First-principles data

1. trigonal Ti2O3 in P-31c: PBE density of electronic states g(E) within roughly 0.4 eV on either side of the Fermi level 0.647 states/eV per atom, spin polarization near E_F 10.37 %, largest atomic spin magnetic moment 0.223 Bohr magnetons, ΔE relative to Pnma 51.52 meV/atom